Computed values

O adatom on CO-precovered, Si-terminated Mo3Si(110) (3.0 CO per nm²), 1.35 nm² cell by optB88-vdW//rev-vdW-DF2 (remark: the same calculation in rev-vdW-DF2 missed its lab check on clean surfaces) -> formation energy w.r.t. H2O(g) + H2(g) -0.86 eV, ΔE_ads relative to the clean surface (positive = weaker adsorption) -0.09 eV
Cl_i in a-In-Ga-O (In:Ga = 1:2), at a site where it rests at charge -1 as a chloride ion, with Cl bonded to Ga at 2.62 Å, In at 2.81 Å, In at 2.83 Å, Fermi level at the conduction band minimum, against ½Cl2 by r2SCAN (remark: a learned potential made the glass; not checked against measurements; one site in one model) -> defect formation energy, q = -1 -0.88 eV
C atom adsorbed on Rh(211) at a CO precoverage of 9.4 nm⁻², 1.07 nm² cell by optB88-vdW//rev-vdW-DF2 (remark: the same calculation in rev-vdW-DF2 missed its lab check on clean surfaces) -> formation energy w.r.t. CH4(g) + H2(g) 1.31 eV, ΔE_ads relative to the clean surface (positive = weaker adsorption) 0.24 eV
interstitial C near the interface of amorphous Al2O3 on amorphous InGaZn4O7, 1.8 Å into the amorphous InGaZn4O7 from interface 1, bonded to 3 O at charge +4, bonded to 1 O + 2 Zn at charge 0, Fermi level at the VBM of amorphous InGaZn4O7, against graphite by r2SCAN (remark: one site in one model; a lower electronic state wasn't relaxed; not checked against measurements) -> formation energy (q = 0) 4.65 eV
H interstitial near the interfaces of a ZrO2/SiO2/Si(001) gate stack, 0.7 Å into the amorphous SiO2 from interface 1, the upper (001) face of Si against SiO2, bonded to 2 Si at charge +1, bonded to 1 Zr at charge -1, Fermi level at the VBM of Si, against H2 molecules by HSE06 (remark: one site in one model; its rebonding leaves an atom further out short of a bond; not checked against measurements) -> formation energy (q = 0) 1.29 eV
vacant Ga site near the interface of Al2O3 on a GaAs(001) substrate with Ga termination, 6.1 Å into the GaAs from interface 1, the upper cation-terminated (001) face of GaAs against Al2O3, at a site bonded to 4 As, Fermi level at the VBM of GaAs, against α-Ga by HSE06 (remark: one site in one model; not converged with the cell's size; a hybrid's energy for a metal is a doubtful reference; not checked against measurements) -> formation energy (q = -2) 4.58 eV, formation energy (q = -3) 5.27 eV
Cl_i near the a-HfO2/a-InGaZn4O7 interface, 3.2 Å into the amorphous InGaZn4O7 from interface 2, bonded to 3 Hf + 1 In + 1 Zn at charge +3, bonded to 2 Zn at charge -1, Fermi level at the VBM of amorphous InGaZn4O7, against Cl2 molecules by HSE06 (remark: one site in one model; not checked against measurements) -> formation energy (q = 0) 1.82 eV, formation energy (q = -1) 3.24 eV
interstitial H in the SiO2/Si(001) interface region, 0.6 Å into the amorphous SiO2 from interface 1, bonded to 2 Si at charge +1, bonded to 1 Si at charge -1, Fermi level at the VBM of Si, against H2 molecules by HSE06 (remark: one site in one model; its depth differs with its charge; not checked against measurements) -> formation energy (q = +1) 0.40 eV
oxygen vacancy (V_O) in amorphous indium scandium oxide with In:Sc = 5:1, mean over sites, Fermi level at the conduction band minimum, against ½O2 by HSE06 (relaxed in HSE06) (remark: a learned potential made the glass; not checked against measurements) -> defect formation energy, q = +2 2.76 eV
NH2 on Ir(111) with 2.9 preadsorbed PF3 per nm², 1.03 nm² cell by rev-vdW-DF2 (remark: this method missed its lab check on clean surfaces) -> formation energy w.r.t. NH3(g) + H2(g) -0.45 eV, ΔE_ads relative to the clean surface (positive = weaker adsorption) 0.05 eV
N on O's site in amorphous In-Ga oxide (In:Ga = 1:5), at an O site originally bonded to Ga at 1.84 Å, Ga at 1.85 Å, Ga at 2.14 Å, Fermi level at the conduction band minimum, against ½N2 and ½O2 by r2SCAN (remark: a learned potential made the glass; not checked against measurements, and a related check on crystals missed; one site in one model) -> defect formation energy, q = +1 5.23 eV, defect formation energy, q = -1 4.00 eV
O vacancy in the interfacial region between HfO2 and the Ga-terminated GaAs(001) substrate, 2.3 Å into the amorphous HfO2 from interface 2, the lower cation-terminated (001) face of GaAs against HfO2, at a site bonded to 3 Hf, Fermi level at the VBM of GaAs, against O2 molecules by HISS (remark: one site in one model; not checked against measurements) -> formation energy (q = 0) 7.14 eV
interstitial Cl in amorphous In2O3, at a site where it rests at charge -1 as a chloride ion, with Cl bonded to In at 2.48 Å, In at 2.82 Å, Fermi level at the conduction band minimum, against ½Cl2 by r2SCAN (remark: a learned potential made the glass; not checked against measurements; one site in one model) -> defect formation energy, q = -1 -1.32 eV
HCOO adsorbed on Mo(110) precovered with 4.5 N(CH3)2 per nm², 1.12 nm² cell by RPBE//rev-vdW-DF2 (remark: the same calculation in rev-vdW-DF2 missed its lab check on clean surfaces; the layer rearranges into a higher form than its reference, and a lower one may exist; an adsorbed state may be short-lived) -> energy of formation from H2O(g), CH4(g) and H2(g) 2.15 eV, ΔE_ads relative to the clean surface (positive = weaker adsorption) 1.17 eV
Zn_i near the a-HfO2/a-In3GaZn2O8 interface, 0.2 Å into the amorphous HfO2 from interface 2, bonded to 4 O at charge +2, Fermi level at the VBM of amorphous In3GaZn2O8, against hcp Zn by r2SCAN (remark: one site in one model; not checked against measurements) -> formation energy (q = +2) -2.84 eV
N(CH3)2 adsorbed on Al-terminated γ-TiAl(110) precovered with 17.5 Al per nm², 1.37 nm² cell by optB88-vdW//rev-vdW-DF2 (remark: the same calculation in rev-vdW-DF2 missed its lab check on clean surfaces) -> energy of formation from CH4(g), NH3(g) and H2(g) 0.39 eV, ΔE_ads relative to the clean surface (positive = weaker adsorption) -0.42 eV